Calculated properties

According to PBEsol+U, a (001) slab of tungsten titanium oxide (WTiO4) (space group #14) (9.9 Å thin film) (remark: doubtful: it includes the strain energy of another functional's geometry) has an E_surf of 0.97 J/m².
According to r2SCAN, a cubic SrSi2(001) slab (9.7 Å thin film) has an E_surf of 0.94 J/m².
According to PET-OMAD-S+D3(BJ) (machine-learned potential), the (100) surface of Mg4CdS5 (space group I-4m2) (8.1 Å film) has an E_surf of 0.79 J/m².
At the PBEsol level, an intermetallic CoPt(001) slab (space group #12) (8.8 Å thin film) shows an E_surf of 2.36 J/m².
At the PBE level, a (110) slab of vanadium iron antimonide (VFeSb) (space group #216) (8.2 Å thin film) (remark: doubtful) shows an E_surf of 1.80 J/m².
At the PET-OMAD-S (machine-learned potential) level, a C40 TaGe2(0001) slab (6.7 Å thin film) (remark: doubtful) shows an E_surf of 1.77 J/m².
At the PET-OMAD-S (machine-learned potential) level, a Nb2AlC MAX phase(11-20) slab (space group #194) (7.7 Å thin film) shows an E_surf of 2.66 J/m².
According to PBE, a BiSb3SeTe5(010) slab (space group #8) (6.4 Å thin film) has an E_surf of 0.27 J/m².